Calculated properties

- V_O3 (threefold site) adjacent to Nb and Mg in HfO2 with Δμ(O) = −4 eV: VASP (PBEsol, Makov-Payne) trap depth of the first electron 1.43 eV, U_eff 0.453 eV, binding energy E_bind 1.64 eV